Simulation summary

We ran PBEsol on the band of the antisymmetric Si-O stretch of O bonded to two Si (one mode per cell) at the reacting site after the step O-H* + Si(nPr)Cl3 → O-Si(nPr)Cl2* + HCl on α-cristobalite SiO2(101) with 4.9 single silanols per nm² (1.6 nm² cell) (remark: not checked against measurements; the product may have lower forms; rough, from few k-points) and found that its IR intensity per cell summed over both in-plane directions is 5.9 km/mol.